Computed values

GaN (gallium nitride), Si-vacancy pair ($\mathrm{Si_{Ga}}$–$\mathrm{Va_{N}}$), N↑ − N↓ equivalent to 1 μB at q = +1 and 0 μB at q = 0 | r2SCAN (remark: a lower electronic state was found; the pair isn't bound at some charges; such values missed their lab check) | lattice relaxation energy in charge state +1, starting from the relaxed structure of charge state 0: 0.90 eV | Huang–Rhys factor on the q = +1 potential energy surface, starting from the q = 0 structure: 42 | ħΩ (charge +1, +1/0 configuration coordinate): 19 meV | lattice relaxation energy in charge state 0, starting from the relaxed structure of charge state +1: 0.77 eV | Huang–Rhys factor on the q = 0 potential energy surface, starting from the q = +1 structure: 29 | ħΩ (charge 0, +1/0 configuration coordinate): 22 meV
monoclinic HfO2 (P21/c), Ti on Hf's site, net spin 1 μB at charge -1 and 2 μB at charge -2 | DD-r²SCAN (remark: such values missed their lab check) | lattice relaxation energy in charge state -1, starting from the relaxed structure of charge state -2: 0.98 eV | Huang–Rhys factor on the q = -1 potential energy surface, starting from the q = -2 structure: 16 | ħΩ (charge -1, -1/-2 configuration coordinate): 54 meV | lattice relaxation energy in charge state -2, starting from the relaxed structure of charge state -1: 0.91 eV | Huang–Rhys factor on the q = -2 potential energy surface, starting from the q = -1 structure: 16 | ħΩ (charge -2, -1/-2 configuration coordinate): 50 meV
β-silicon nitride, S substitutional on N ($\mathrm{S_{N}}$), N site type: 3 × Si at mean 1.74 Å, spin polarization 1 μB at q = -2 and 0 μB at q = -3, metastable minimum used for q = -3 | HSE06 (remark: it has rearranged away from the named sites; one charge is never the lowest (negative U); such values missed their lab check) | lattice relaxation energy in charge state -2, starting from the relaxed structure of charge state -3: 1.06 eV | Huang–Rhys factor on the q = -2 potential energy surface, starting from the q = -3 structure: 30 | ħΩ (charge -2, -2/-3 configuration coordinate): 30 meV | lattice relaxation energy in charge state -3, starting from the relaxed structure of charge state -2: 1.02 eV | Huang–Rhys factor on the q = -3 potential energy surface, starting from the q = -2 structure: 22 | ħΩ (charge -3, -2/-3 configuration coordinate): 39 meV
wurtzite AlN (P63mc), Be on Al's site next to a vacancy of Al, net spin 0 μB at charge -2 and 1 μB at charge -3 | r2SCAN (remark: the spin is unsure; may be a broken-symmetry spin state; the pair isn't bound at some charges; such values missed their lab check) | lattice relaxation energy in charge state -2, starting from the relaxed structure of charge state -3: 0.52 eV | Huang–Rhys factor on the q = -2 potential energy surface, starting from the q = -3 structure: 8.3 | ħΩ (charge -2, -2/-3 configuration coordinate): 49 meV | lattice relaxation energy in charge state -3, starting from the relaxed structure of charge state -2: 0.64 eV | Huang–Rhys factor on the q = -3 potential energy surface, starting from the q = -2 structure: 9.9 | ħΩ (charge -3, -2/-3 configuration coordinate): 55 meV
4H-silicon carbide (P6$_{3}$mc, hexagonal), Co substitutional on Si ($\mathrm{Co_{Si}}$), h configuration on the Si sublattice, M(q = -1) = 4 μ_B, M(q = -2) = 3 μ_B | HISS (remark: the spin is unsure; such values missed their lab check) | lattice relaxation energy in charge state -1, starting from the relaxed structure of charge state -2: 0.30 eV | Huang–Rhys factor on the q = -1 potential energy surface, starting from the q = -2 structure: 3.3 | ħΩ (charge -1, -1/-2 configuration coordinate): 82 meV | lattice relaxation energy in charge state -2, starting from the relaxed structure of charge state -1: 0.30 eV | Huang–Rhys factor on the q = -2 potential energy surface, starting from the q = -1 structure: 3.3 | ħΩ (charge -2, -1/-2 configuration coordinate): 82 meV
diamond cubic Si (Fd-3m), vanadium (V, which isn't a vacancy) on Si's site, net spin 1 μB at charge 0 and 2 μB at charge -1 | r2SCAN (remark: the spin is unsure; such values missed their lab check) | lattice relaxation energy in charge state 0, starting from the relaxed structure of charge state -1: 0.03 eV | Huang–Rhys factor on the q = 0 potential energy surface, starting from the q = -1 structure: 1.2 | ħΩ (charge 0, 0/-1 configuration coordinate): 26 meV | lattice relaxation energy in charge state -1, starting from the relaxed structure of charge state 0: 0.03 eV | Huang–Rhys factor on the q = -1 potential energy surface, starting from the q = 0 structure: 1.2 | ħΩ (charge -1, 0/-1 configuration coordinate): 26 meV
alpha-quartz silica (P3$_{2}$21, trigonal), vacant Si site ($\mathrm{Va_{Si}}$), μ$_{tot}$(q = -3) = 1 μB, μ$_{tot}$(q = -4) = 0 μB, q = -4 in a metastable atomic configuration | DD-r²SCAN (remark: an unsure charge correction; such values missed their lab check) | lattice relaxation energy in charge state -3, starting from the relaxed structure of charge state -4: 1.42 eV | lattice relaxation energy in charge state -4, starting from the relaxed structure of charge state -3: 2.11 eV
InGaZnO4 (P2/m), interstitial F, with its cations ordered, net spin 3 μB at charge +2 and 2 μB at charge +1, in a metastable form at charge +1 | r2SCAN (remark: the same atoms are lower as another defect; one charge would lose its carrier to a band; depends on the cell's size; such values missed their lab check) | lattice relaxation energy in charge state +2, starting from the relaxed structure of charge state +1: 0.28 eV | Huang–Rhys factor on the q = +2 potential energy surface, starting from the q = +1 structure: 5.0 | ħΩ (charge +2, +2/+1 configuration coordinate): 17 meV | lattice relaxation energy in charge state +1, starting from the relaxed structure of charge state +2: 0.29 eV | Huang–Rhys factor on the q = +1 potential energy surface, starting from the q = +2 structure: 5.2 | ħΩ (charge +1, +2/+1 configuration coordinate): 19 meV
HfZrO4 (Pc), vacancy of Zr, net spin 1 μB at charge -3 and 0 μB at charge -4, in a metastable form at charge -4 | HSE06 (remark: one charge is never the lowest (negative U); such values missed their lab check) | lattice relaxation energy in charge state -3, starting from the relaxed structure of charge state -4: 1.37 eV | Huang–Rhys factor on the q = -3 potential energy surface, starting from the q = -4 structure: 38 | ħΩ (charge -3, -3/-4 configuration coordinate): 31 meV | lattice relaxation energy in charge state -4, starting from the relaxed structure of charge state -3: 1.71 eV | Huang–Rhys factor on the q = -4 potential energy surface, starting from the q = -3 structure: 46 | ħΩ (charge -4, -3/-4 configuration coordinate): 33 meV
alpha-alumina (R-3c, rhombohedral), interstitial Ru atom ($\mathrm{Ru_{i}}$), N↑ − N↓ equivalent to 1 μB at q = -1 and 0 μB at q = -2 | r2SCAN (remark: one charge is never the lowest (negative U); such values missed their lab check) | lattice relaxation energy in charge state -1, starting from the relaxed structure of charge state -2: 1.59 eV | Huang–Rhys factor on the q = -1 potential energy surface, starting from the q = -2 structure: 46 | ħΩ (charge -1, -1/-2 configuration coordinate): 29 meV | lattice relaxation energy in charge state -2, starting from the relaxed structure of charge state -1: 1.69 eV | Huang–Rhys factor on the q = -2 potential energy surface, starting from the q = -1 structure: 39 | ħΩ (charge -2, -1/-2 configuration coordinate): 37 meV
monoclinic zirconia, vacant Zr site ($\mathrm{Va_{Zr}}$), μ$_{tot}$(q = -1) = 1 μB, μ$_{tot}$(q = -2) = 0 μB, q = -1 in a metastable atomic configuration | DD-r²SCAN (remark: one charge is never the lowest (negative U); such values missed their lab check) | lattice relaxation energy in charge state -1, starting from the relaxed structure of charge state -2: 1.58 eV | Huang–Rhys factor on the q = -1 potential energy surface, starting from the q = -2 structure: 51 | ħΩ (charge -1, -1/-2 configuration coordinate): 27 meV | lattice relaxation energy in charge state -2, starting from the relaxed structure of charge state -1: 1.65 eV | Huang–Rhys factor on the q = -2 potential energy surface, starting from the q = -1 structure: 43 | ħΩ (charge -2, -1/-2 configuration coordinate): 34 meV
monoclinic gallium oxide, Hg substitutional on Ga ($\mathrm{Hg_{Ga}}$), Ga site surrounded by 6 O atoms averaging 2.00 Å away, m$_{tot}$(q = +1) = 2 μB, m$_{tot}$(q = 0) = 1 μB | r2SCAN (remark: from an extrapolated curve; such values missed their lab check) | lattice relaxation energy in charge state +1, starting from the relaxed structure of charge state 0: 0.66 eV | Huang–Rhys factor on the q = +1 potential energy surface, starting from the q = 0 structure: 16